{"compound": "L12 ScIn₃", "method": "LDA", "D(E) averaged from about 0.2 eV below to about 0.2 eV above E_F [states/eV per atom]": 0.490, "average electron speed at the Fermi level [10⁵ m/s]": 6.023}
{"compound": "TaWN", "space_group": "P4/nmm", "method": "r²SCAN", "D(E) averaged from about 0.2 eV below to about 0.2 eV above E_F [states/eV per atom]": 0.242}
{"compound": "Y₂C", "space_group": "R3̄m", "system": "biaxial ε_∥ = +3%, (0001) plane", "method": "PBEsol", "D(E) averaged from about 0.2 eV below to about 0.2 eV above E_F [states/eV per atom]": 1.026, "average electron speed at the Fermi level [10⁵ m/s]": 1.991, "intraband plasma frequency ω_p (isotropic average) [eV]": 2.282, "Drude plasma frequency for light polarized in the basal plane [eV]": 2.583, "Drude plasma energy ħω_p along the c axis [eV]": 1.509, "direction-averaged resistivity scaling figure of merit (ρ_0λ) [10⁻¹⁶ Ω m²]": 18.98}
{"compound": "ScAg₂", "space_group": "I4/mmm", "system": "cell parameters taken from ScCu₂", "method": "r²SCAN", "D(E) averaged from about 0.2 eV below to about 0.2 eV above E_F [states/eV per atom]": 0.298, "average electron speed at the Fermi level [10⁵ m/s]": 6.035}
{"compound": "rock-salt LaTe", "space_group": "Fm-3m", "method": "PBEsol", "D(E) averaged from about 0.2 eV below to about 0.2 eV above E_F [states/eV per atom]": 0.670, "average electron speed at the Fermi level [10⁵ m/s]": 6.662, "G_Hill [GPa]": 23.51, "VRH Young's modulus [GPa]": 62.67, "elastic constant C11 [GPa]": 162.2, "elastic constant C12 [GPa]": 12.57}
{"compound": "δ-Al₃Ni₂", "method": "PBE", "D(E) averaged from about 0.2 eV below to about 0.2 eV above E_F [states/eV per atom]": 0.271}
{"compound": "NbCu₂Al", "space_group": "Fm3̄m", "method": "BLYP", "D(E) averaged from about 0.2 eV below to about 0.2 eV above E_F [states/eV per atom]": 0.747, "average electron speed at the Fermi level [10⁵ m/s]": 2.924}
{"compound": "Nb3Sb", "space_group": "Pm-3n", "system": "-1.2% uniaxial strain along [001]", "method": "vdW-DF2", "remark": "doubtful", "D(E) averaged from about 0.2 eV below to about 0.2 eV above E_F [states/eV per atom]": 0.477}
{"compound": "Ti2CN", "space_group": "P4/mmm", "system": "on the lattice of Zr2CN", "method": "PBE", "D(E) averaged from about 0.2 eV below to about 0.2 eV above E_F [states/eV per atom]": 0.432, "average electron speed at the Fermi level [10⁵ m/s]": 4.727}
{"compound": "TiAl", "space_group": "P3̄m1", "method": "PBE", "D(E) averaged from about 0.2 eV below to about 0.2 eV above E_F [states/eV per atom]": 0.753, "average electron speed at the Fermi level [10⁵ m/s]": 3.710}
{"compound": "CuIr", "space_group": "P4/mmm", "method": "LDA", "D(E) averaged from about 0.2 eV below to about 0.2 eV above E_F [states/eV per atom]": 1.448, "average electron speed at the Fermi level [10⁵ m/s]": 3.561, "G_Hill [GPa]": 85.46, "VRH Young's modulus [GPa]": 232.7, "elastic constant C11 [GPa]": 427.3, "elastic constant C12 [GPa]": 226.1}
{"compound": "Ti₂CGe MAX phase", "system": "6 GPa", "method": "r²SCAN", "remark": "doubtful", "D(E) averaged from about 0.2 eV below to about 0.2 eV above E_F [states/eV per atom]": 0.376}
{"compound": "NbRu₂Al", "space_group": "P4/mmm", "method": "BLYP", "D(E) averaged from about 0.2 eV below to about 0.2 eV above E_F [states/eV per atom]": 0.204, "average electron speed at the Fermi level [10⁵ m/s]": 5.299}
{"compound": "rock-salt YS", "method": "SCAN", "D(E) averaged from about 0.2 eV below to about 0.2 eV above E_F [states/eV per atom]": 0.421, "average electron speed at the Fermi level [10⁵ m/s]": 9.312}
{"compound": "hcp Lu", "method": "r²SCAN", "D(E) averaged from about 0.2 eV below to about 0.2 eV above E_F [states/eV per atom]": 1.643, "average electron speed at the Fermi level [10⁵ m/s]": 3.074, "intraband plasma frequency ω_p (isotropic average) [eV]": 4.106, "Drude plasma frequency for light polarized in the basal plane [eV]": 3.417, "Drude plasma energy ħω_p along the c axis [eV]": 5.219, "direction-averaged resistivity scaling figure of merit (ρ_0λ) [10⁻¹⁶ Ω m²]": 10.11}
{"compound": "CaF2-type CoSi₂", "system": "2 GPa", "method": "AM05", "D(E) averaged from about 0.2 eV below to about 0.2 eV above E_F [states/eV per atom]": 0.333, "average electron speed at the Fermi level [10⁵ m/s]": 7.615, "intraband plasma frequency ω_p (isotropic average) [eV]": 6.518, "direction-averaged resistivity scaling figure of merit (ρ_0λ) [10⁻¹⁶ Ω m²]": 9.132, "experiment": "CoSi2 (Fm-3m) at ambient pressure: plasma energy = 5.8 eV (optical)"}
{"compound": "W₃Ta", "space_group": "P4₂/mmc", "system": "cell parameters taken from W₃Mo", "method": "r²SCAN", "D(E) averaged from about 0.2 eV below to about 0.2 eV above E_F [states/eV per atom]": 0.585}
{"compound": "AsAlNP", "space_group": "Pmm2", "system": "cell parameters taken from GaAlNP", "method": "optB88-vdW", "D(E) averaged from about 0.2 eV below to about 0.2 eV above E_F [states/eV per atom]": 0.254, "average electron speed at the Fermi level [10⁵ m/s]": 5.959}
{"compound": "AlB2-type ScB₂", "method": "PBEsol", "D(E) averaged from about 0.2 eV below to about 0.2 eV above E_F [states/eV per atom]": 0.307, "average electron speed at the Fermi level [10⁵ m/s]": 6.066, "intraband plasma frequency ω_p (isotropic average) [eV]": 5.672, "Drude plasma frequency for light polarized in the basal plane [eV]": 5.801, "Drude plasma energy ħω_p along the c axis [eV]": 5.402, "direction-averaged resistivity scaling figure of merit (ρ_0λ) [10⁻¹⁶ Ω m²]": 9.655}
{"compound": "Pt₂Cu", "space_group": "P3̄m1", "system": "cell parameters taken from Al₂Cu", "method": "r²SCAN", "D(E) averaged from about 0.2 eV below to about 0.2 eV above E_F [states/eV per atom]": 1.149, "average electron speed at the Fermi level [10⁵ m/s]": 3.989}
{"compound": "VIr3", "space_group": "Pm-3m", "method": "optB88-vdW", "D(E) averaged from about 0.2 eV below to about 0.2 eV above E_F [states/eV per atom]": 0.564, "average electron speed at the Fermi level [10⁵ m/s]": 4.751}
{"compound": "SrRh₂", "space_group": "Fd3̄m", "method": "PBE", "D(E) averaged from about 0.2 eV below to about 0.2 eV above E_F [states/eV per atom]": 1.188}
{"compound": "C15 CaPd₂", "method": "r²SCAN", "D(E) averaged from about 0.2 eV below to about 0.2 eV above E_F [states/eV per atom]": 0.484}
{"compound": "TiMoN", "space_group": "R3m", "method": "PBE", "D(E) averaged from about 0.2 eV below to about 0.2 eV above E_F [states/eV per atom]": 0.545, "average electron speed at the Fermi level [10⁵ m/s]": 3.769}